Calculated properties

When Mn4N3 (space group P4/nmm) (transition: Néel) is calculated with r²SCAN disordered spins, the mean-field Néel temperature from disordered spins is 918 K.

We ran r²SCAN disordered spins on LaCmAu2 (space group Amm2, no. 38) (transition: Néel) and found that its mean-field Néel temperature from disordered spins is 138 K.